Simulation summary

The reaction Al* + 3 F* + 2 Si(CH3)3(OCH3)(g) → Al vacancy + AlF(OCH3)2(g) + 2 SiF(CH3)3(g) at a top Al atom (originally bonded to 2 O and 2 F) on amorphous Al2O3 with 7.2 F/nm² (1.11 nm² slab cell) was studied in HSE06-D3(BJ)//r²SCAN+rVV10 (remark: r2SCAN+rVV10 missed its lab check on which materials etch; one patch of a glass that a learned potential made; the surface is metastable, as it has a lower form), where its ΔE_overall per atom removed equals 3.15 eV.